Task: estimate the r2SCAN+rVV10 result for the etch step (*C)3Si• + CH3Cl(g) → (*C)3SiCl + CH3(g) (the dangling bond taking Cl from CH3Cl) on 4H-SiC(0001), with one H on each top Si atom (0.98 nm² cell) (remark: on the hexagonally stacked one of this polytype's two terraces).
Answer: length of the new Si-Cl bond in the product 2.07 Å